First-principles data

BaMg2Sb2 (P-3m1) was studied in HSE06@PBE, where its calculated energy band gap equals 1.4 eV.
ZrSiC2 (P63mc) (-1% biaxial strain in the (10-10) plane) was studied in GGA-PBEsol (remark: doubtful: the k-points may have missed a band edge, or a crossing of bands), where its electron effective mass m* equals 0.22 m_0.
GeSi2O6 (C2) (+0.8% uniaxial strain along [001]) was studied in LDA (remark: doubtful), where its hole effective mass mh* harmonically averaged over directions equals 3.382 m_0.
NbZrN2 (P-6m2) was studied in r²SCAN, where its density of electronic states g(E) within roughly 0.2 eV on either side of the Fermi level equals 0.366 states/eV per atom.
Within PBE+D3(BJ), TaTiS2Se2 (C2/m) is found to have an atomic volume of 20 Å3/atom.
Within GGA-PBE, VCoSi (F-43m) is found to have a hole effective mass mh* harmonically averaged over directions of 0.692 m_0.
Within r²SCAN, Au (gold) is found to have a density of electronic states g(E) within roughly 0.2 eV on either side of the Fermi level of 0.271 states/eV per atom and an average vF of 14.19 10⁵ m/s.
WVO4 (P21/c) (-1.6% biaxial strain in the (010) plane) was studied in GGA-PBE, where its longest W–X distance (X = first-shell neighbor) equals 1.977 Å and its strain component in the direction normal to (010) equals 1.812 %.